Simulation summary

Formula  Space group  Method  Reflectance (450 nm) [%]  Reflectance (550 nm) [%]  Reflectance (633 nm) [%]  Reflectance (650 nm) [%]
TaCo4Al3  I4/mmm  r2SCAN meta-GGA  47  44  46  46
SrRhCuAs2  No. 119  r2SCAN meta-GGA  34  41  53  55
ScRhPtCu  No. 216  r2SCAN meta-GGA  48  61  62  61
GdAg2  I4/mmm  r2SCAN meta-GGA  51  53  53  53